When SrTiPb2O6 in No. 99 is calculated with GW (G0W0 from PBE), the theoretical min. direct gap is 2.010 eV.